Computed values

## TiV₅P₆O₂₄ in No. 1
r2SCAN+U results
calculated bandgap energy: 0.1 eV

## C₂₆H₃₉Cl₂DyN₂O₄ in No. 5
hybrid DFT (HSE06) results
remark: 4f levels left out
calculated bandgap energy: 4.0 eV

## Cs2PdCdH6 in Fm-3m
hybrid DFT (HSE06) results
calculated bandgap energy: 2.0 eV

## PbSrGeS₄ in No. 11
hybrid DFT (HSE06) results
calculated bandgap energy: 2.6 eV